First-principles data

Within v2-sregTM, ReFe2In (No. 225) (same cell size and shape as MnFe2In) is found to have a density of states within about 0.2 eV of the Fermi level of 0.827 states/eV per atom, a mean Fermi velocity of 2.444 10⁵ m/s, a spin polarisation near the Fermi level of 37.27 % and a largest spin moment on one atom of 1.029 μB. Within DFT-PBEsol, Sn2Zn3O5 (No. 160) is found to have a lowest optical phonon at the zone centre (negative if imaginary) of -33.13 cm⁻¹. Within DFT-PBEsol, ordered Cs0.5Li0.5CuBr2 (No. 23) (+1% uniaxial deformation along [100]) is found to have a volume of 31.0 Å³ per atom. Sc2HfO (No. 194) was studied in SevenNet-0 (machine-learned potential) (remark: doubtful: it relaxed to a cell whose proportions differ from the given one's by over 8%), where its formation energy equals -1.53 eV per atom. Within DFT-HSE06, wurtz-stannite Ag2CdSiS4 (+3.6% shear deformation between [010] and [100]) is found to have a lowest optical phonon at the zone centre (negative if imaginary) of 35.09 cm⁻¹. Within DFT-r2SCAN, YZn2Ge2 (No. 164) is found to have a formation energy of -0.43 eV per atom. Within r2SCAN+SOC, Cu3Ag (No. 65) is found to have a volume of 13.0 Å³ per atom. GdIr3Pt2 (No. 191) was studied in DFT-PBEsol, where its volume equals 17.3 Å³ per atom. Within DFT (LDA), Sc2YN3 (No. 59) is found to have a calculated band gap of 0.00 eV. ordered GeS0.2Se0.4Te0.4 (No. 107) was studied in DFT-PBEsol (remark: doubtful: the gap is so narrow that the bands may be inverted), where its electron effective mass equals 0.18 electron masses. Within DFT-HSE06, In3YSb2S6 (No. 8) (remark: without LO-TO splitting) is found to have a highest zone-center phonon of 276 cm⁻¹. RuSi2Al6 (No. 189) (same cell size and shape as RuGa2Al6) was studied in TM (remark: doubtful), where its density of states within about 0.2 eV of the Fermi level equals 0.387 states/eV per atom. MgZnSe2 (Pmc21) was studied in DFT-HSE06, where its calculated band gap equals 2.94 eV. Within PET-MAD-S 1.6+D3(BJ) (machine-learned potential), SbS2 (No. 12) (+0.5% (001) biaxial strain) is found to have an energy relative to the unstrained cell of 0.310 meV/atom and a mean in-plane stress, positive in tension of 0.427 GPa. Within DFT-r2SCAN, Ca2PbSe3 (No. 164) is found to have a formation energy of -1.76 eV per atom. strontium hexafluorotitanate (No. 166) (-1.5% (0001) biaxial strain) was studied in DFT-r2SCAN, where its lowest optical phonon at the zone centre (negative if imaginary) equals -63.15 cm⁻¹, its mean electronic relative permittivity equals 2.548, its long-wavelength refractive index (mean over directions) equals 1.596 and its birefringence (extraordinary less ordinary index) equals 0.038.